crystal  system  theory  remark  on-site spring constant k$_{min}$ of tungsten in the most compliant direction [eV/Å²]  W self-force constant in the principal direction of intermediate stiffness [eV/Å²]  on-site force constant of W along the stiffest direction [eV/Å²]
4H-SiC  W incorporated on the C sublattice (W$_{\mathrm{C}}$), 4H polytype, hexagonal (h) C site, charge +2, W relaxed off the site, like an interstitial beside a vacancy  HSE06  from a small supercell, whose images affect the defect strongly  24.0  41.0  42.5